Simulation summary

| crystal | symmetry | case | theory | result |
|---|---|---|---|---|
| FeNiPt5 | Imm2 | - | GGA-PBEsol | formation enthalpy -0.09 eV atom⁻¹ |
| Lu8C3N | R-3m | - | BEEF-vdW | near-Fermi-level density of states (DOS, window half-width ≈ 0.4 eV) 0.599 states/eV per atom |
| Pb2MgGeSe3S | Pmm2 | - | HSE | cell length a 4.021 Å; b-axis length 5.933 Å; c 8.378 Å; mass per unit volume 6.484 g/cm3; mean distance to the closest neighbouring atom 2.765 Å; mean S–neighbor distance (6 nearest neighbors) 2.874 Å |
| KScSe2 | - | (11-20) film, about 14 Å thick (on the ordered crystal's own axes), with Rb for the outermost K | HSE | ionization energy 4.53 eV |
| TiPt4Pd3Si8 | Pm | neutral Va_Si (site 2 of 8), 32 atoms per supercell | r²SCAN | near-Fermi-level density of states (DOS, window half-width ≈ 0.4 eV) 0.355 states/eV per atom |
| Sc2Rh5ZnB2 | P4/mbm | neutral Rh_Zn, 40 atoms per supercell | HSE | near-Fermi-level density of states (DOS, window half-width ≈ 0.4 eV) 0.330 states/eV per atom |
| CrAsTe | P213 | (001) surface plane, d_slab = 6.3 Å | HSE | magnetic moment 1.00 μ_B/atom |
| CrCuAl | P4/nmm | (101) surface, 8.3 Å film | r²SCAN | calculated VBM–CBM gap 0.00 eV |
| CaZnIn | Pnma | Cd_In, substitution level 1/8 | r²SCAN | substitutional energy 0.39 eV |
| Pb3SSeTe | C2/m | (100) surface plane, d_slab = 13.0 Å | r²SCAN | ionization energy 4.54 eV |
| Ta4Nb2Si2C7P | Cm | middle pair | HISS | near-Fermi-level density of states (DOS, window half-width ≈ 0.4 eV) 0.233 states/eV per atom |
| MgCu2GeSe4 | I-42m | (100) surface plane, d_slab = 11.4 Å | BEEF-vdW | ionization energy 6.02 eV |